Simulation summary

Within DFT-HSE06, an interstitial ruthenium atom in wurtzite gallium(III) nitride (charge +1, spin 1/2, about Cs symmetry, nucleus: Ga with 4 N at 1.83 to 2.08 Å and 1 Ru at 2.28 Å, 2.28 Å from the atom with the most spin) (remark: this charge is never the stable one; the isotropic part lacks core polarization) is found to have a ⁶⁹Ga principal hyperfine coupling constant (smallest in magnitude) of -39.3 MHz, an intermediate-magnitude principal value of the ⁶⁹Ga hyperfine tensor of -41.4 MHz and a principal value of A(⁶⁹Ga) with the greatest magnitude of -43.0 MHz.
Within DFT-HSE06, a defect pair of tin on the gallium site and a gallium monovacancy in zinc-blende gallium(III) arsenide (space group F-43m) (charge 0, spin 1, about Cs symmetry, nucleus: Ga with 4 As at 2.44 to 2.47 Å, 4.58 Å from the atom with the most spin, mean of 2 alike) (remark: probably depends on the cell's size; the isotropic part lacks core polarization) is found to have a ⁶⁹Ga principal hyperfine coupling constant (smallest in magnitude) of -19.4 MHz, an intermediate-magnitude principal value of the ⁶⁹Ga hyperfine tensor of -22.4 MHz and a principal value of A(⁶⁹Ga) with the greatest magnitude of -23.7 MHz.
Beryllium on the gallium site in monoclinic gallium(III) oxide (charge 0, spin 1/2, on the Ga site with 4 O at a mean 1.84 Å, about Cs symmetry, nucleus: Ga with 6 O at 1.94 to 2.09 Å, 4.19 Å from the atom with the most spin, mean of 2 alike) was studied in DFT-HSE06 (remark: the isotropic part lacks core polarization), where its ⁶⁹Ga principal hyperfine coupling constant (smallest in magnitude) equals -2.64 MHz, its intermediate-magnitude principal value of the ⁶⁹Ga hyperfine tensor equals -3.24 MHz and its principal value of A(⁶⁹Ga) with the greatest magnitude equals -3.39 MHz.